Rb2NaMoF6 [No. 225]; GGA-PBEsol; magnetic moment: 0.00 μB per atom
RbRu2O5F [No. 109]; HSE; magnetic moment: 0.00 μB per atom
CsRbLu2O4 [No. 62]; HSE; magnetic moment: 0.00 μB per atom
NpOs2Si2 [No. 139]; GGA-PBE; magnetic moment: 0.68 μB per atom
TaPb6SnSe2 [No. 164]; r²SCAN; magnetic moment: 0.00 μB per atom
half-Heusler TiPtSn [F-43m]; GGA-PBE; magnetic moment: 0.00 μB per atom
Ba2Gd2O5 [R-3m]; r²SCAN; magnetic moment: 0.00 μB per atom
K2AgCuF6 [No. 127]; r²SCAN; magnetic moment: 0.00 μB per atom